[r2SCAN] Na₂CuV₂O₄F₆·2H₂O (100) surface in P2₁/c, monoclinic, F-terminated, with Na beneath, from the bulk band edges: VBM depth below vacuum = 6.53 eV